DFT results

Task: estimate the SevenNet-0+D3(BJ) (machine-learned potential) result for InGaS$_2$Se (Cmc2$_1$) (under uniaxial strain of -1.5% in the [010] direction) (remark: without LO-TO splitting).
Answer: highest phonon wavenumber at q = 0 (without LO–TO splitting) 344 cm^-1

Task: estimate the DFT (r2SCAN) result for WMoIrAl (Pmmm).
Answer: density ρ 13.97 g/cc, average nearest-neighbor distance 2.629 Å, lattice constant a 3.122 Å, lattice parameter b 4.231 Å, lattice parameter c 4.489 Å and ⟨d⟩ from the Al site to its 12 NNs 2.816 Å

Q: What does PBEsol+DMFT give for TaIrRhZn (I-4m2)?
A: The largest long-lived d-shell local moment in the paramagnetic state is 0.000 μ_B, the largest equal-time local magnetic moment of any d shell is 1.188 μ_B and the quasiparticle mass enhancement is 1.029.

Task: estimate the DFT (r2SCAN) result for LaBiAl$_2$O$_6$ (Imm2) (under uniaxial strain of +1.5% in the [100] direction).
Answer: mean atomic volume 11.1 Å³/atom

Task: estimate the TASK result for NaFeO6Cl (P312).
Answer: maximum local spin moment 1.991 μ_B

Task: estimate the DFT (LDA) result for TaTiW$_3$ (I4mm).
Answer: ΔH$_f$ -0.07 eV atom⁻¹

Q: What does DFT (r2SCAN) give for TaPt8 (I4/mmm) (+1.6% uniaxial strain along [100])?
A: The mean atomic volume is 15.5 Å³/atom.

Task: estimate the GFN1-xTB (tight binding) result for Pb$_6$CdSTe$_6$ (R3m) (remark: without LO-TO splitting).
Answer: highest phonon wavenumber at q = 0 (without LO–TO splitting) 251 cm^-1

Q: What does DFT-PBEsol give for Rb$_3$PSe$_4$ (I-43m)?
A: The mean atomic volume is 33.7 Å³/atom.

Task: estimate the mTASK result for In$_2$CoSn (P6$_3$/mmc).
Answer: DOS within ~0.2 eV of E$_F$ 0.386 states/eV per atom, spin polarisation in the vicinity of the Fermi level -10.32 % and maximum local spin moment 1.542 μ_B

Task: estimate the hybrid DFT (HSE06) result for NiPtCl$_6$ (R-3).
Answer: lowest optical-branch frequency at the BZ center (negative for an imaginary mode) 113.1 cm^-1

Task: estimate the HSE06+BSE result for CsYHgF6 (P312) (-1% uniaxial strain along [0001]).
Answer: lowest direct exciton binding energy 2.268 eV, energy of the first bright exciton 3.836 eV and n at 589 nm including e–h interaction 1.549